{"compound": "Mo3RuNi2Si3", "space_group": "P3m1", "method": "DFT-LDA", "density of states within about 0.2 eV of the Fermi energy [states/eV per atom]": 0.317}
{"compound": "NbS2", "system": "sheet", "method": "DFT (PBE)", "density of states within about 0.2 eV of the Fermi energy [states/eV per atom]": 0.888, "mean in-plane stiffness (2D Young's modulus) [N/m]": 88.38}
{"compound": "ordered W0.5Mo0.5O3", "space_group": "Pmm2", "system": "under biaxial strain of -1.2% in the (001) plane", "method": "DFT (PBE)", "remark": "doubtful: the gap is so narrow that the bands may be inverted", "electron effective mass [m0]": 0.23}
{"compound": "AuInSe2", "space_group": "P3m1", "method": "DFT (PBE)", "formation enthalpy [eV per atom]": -0.27}
{"compound": "GaBSb2", "space_group": "R3m", "method": "r2SCAN meta-GGA", "remark": "doubtful", "density of states within about 0.2 eV of the Fermi energy [states/eV per atom]": 0.024}
{"compound": "AlVC2", "space_group": "P3m1", "system": "+1% uniaxial strain parallel to [0001]", "method": "PET-OMat-S (machine-learned potential)", "mean atomic volume [Å^3/atom]": 10.8}
{"compound": "In5AlP6", "space_group": "P-4m2", "system": "-1.2% uniaxial strain along [001]", "method": "GFN1-xTB (tight binding)", "mean atomic volume [Å^3/atom]": 25.5}
{"compound": "ordered Ge0.25Si0.75", "space_group": "Cmcm", "system": "+3% uniaxial strain parallel to [001]", "method": "HSE06@PBE", "calculated electronic band gap [eV]": 0.79}
{"compound": "BaSrZrNbO6", "space_group": "P4mm", "method": "SevenNet-0 (machine-learned potential)", "K0 [GPa]": 150}
{"compound": "LaSbAl2O6", "space_group": "R3", "method": "DFT (PBEsol)", "formation enthalpy [eV per atom]": -2.82}
{"compound": "Sr2HfRuO6", "space_group": "P4/mmm", "method": "DFT (PBE)", "density of states within about 0.2 eV of the Fermi energy [states/eV per atom]": 0.468, "largest local spin magnetic moment μ_spin [μ_B]": 0.000}
{"compound": "ordered Sn0.5Ge0.5", "space_group": "P6_3mc", "method": "PET-OMAD-S (machine-learned potential)", "formation enthalpy [eV per atom]": 0.04}
{"compound": "ordered Ga1.5Al0.5O3", "space_group": "Cm", "method": "MACE-MPA-0 (machine-learned potential)", "mean atomic volume [Å^3/atom]": 10.7}
{"compound": "Cs2SeBr6", "space_group": "Fm-3m", "system": "+2.4% uniaxial strain parallel to [111]", "method": "HSE06@PBE", "calculated electronic band gap [eV]": 2.60}
{"compound": "CoRhAl2", "space_group": "Imm2", "method": "MACE-MPA-0 (machine-learned potential)", "mean atomic volume [Å^3/atom]": 12.6}
{"compound": "chalcopyrite CuGaSe2", "system": "at 2 GPa", "observed": "CuGaSe2 (chalcopyrite, I-42d) at ambient pressure: highest zone-centre phonon 273 cm⁻¹ (single crystal, E mode, Raman)", "method": "PET-OMat-S (machine-learned potential)", "remark": "without LO-TO splitting", "highest phonon wavenumber at q = 0 (without LO–TO splitting) [cm^-1]": 241}
{"compound": "Sc2Ni3Ge5", "space_group": "Ibam", "method": "DFT (PBE)", "largest local spin magnetic moment μ_spin [μ_B]": 0.000}
{"compound": "AlB7N8", "space_group": "Pmm2", "method": "PBE+D3(BJ)", "distance from boron to the furthest atom in its first coordination sphere [Å]": 1.510}
{"compound": "TiAl", "space_group": "R-3m", "method": "r2SCAN meta-GGA", "density of states within about 0.2 eV of the Fermi energy [states/eV per atom]": 1.039, "⟨vF⟩ [10⁵ m/s]": 2.909}
{"compound": "CuPt-ordered Ga2SbAs", "space_group": "R3m", "method": "PBE+D2", "remark": "doubtful: it includes the strain energy of another functional's geometry", "formation enthalpy [eV per atom]": -0.16}
{"compound": "Au2Cl3", "space_group": "R-3c", "method": "PBE+D3", "remark": "doubtful: it includes the strain energy of another functional's geometry", "formation enthalpy [eV per atom]": -0.01}
{"compound": "Chevrel-phase LiMo6Se8", "system": "+3% uniaxial strain parallel to [1-100]", "method": "GFN1-xTB (tight binding)", "density of states within about 0.4 eV of the Fermi energy [states/eV per atom]": 0.675}
{"compound": "MgI2", "system": "sheet", "method": "DFT (PBEsol)", "calculated minimum direct band gap [eV]": 3.784}
{"compound": "ordered In0.75Ga0.25P", "space_group": "Pmmm", "system": "at 4.5 GPa", "method": "LAK", "remark": "doubtful", "density of states within about 0.2 eV of the Fermi energy [states/eV per atom]": 0.348}